DFT-r2SCAN run on LaNiSi2(101) surface (space group Cmcm), without spin polarization finished: work function = 3.84 eV
DFT-r2SCAN run on Gd2RhIr(211) surface (space group Fm-3m) finished: work function = 3.08 eV
DFT-r2SCAN run on Sc2O(01-12) surface (space group P-3m1) finished: work function = 3.22 eV
DFT-r2SCAN run on La2Al7(20-3) surface (space group C2/m) finished: work function = 3.56 eV